α-cristobalite SiO$_2$ (101) with silanol number α$_{OH}$ = 4.9 nm⁻² (single silanols), C atom (in C12H15HfS; bonded to 3 H and C; one of 2 alike) of the adsorbed product of the step O-Hf(MeCp)2(OMe)* + H2S → O-Hf(MeCp)2(SH)* + MeOH (earlier: Hf(MeCp)2Me(OMe) binds at O-H and loses Me as CH4), adsorbate coverage of 0.61 per nm² by r²SCAN ΔSCF on r²SCAN+rVV10 geometries (remark: not checked against measurements; the product may have lower forms) => core-level C 1s binding-energy shift (relative to C bonded to 3 H and C in gaseous Hf(MeCp)2Me(OMe)) -0.18 eV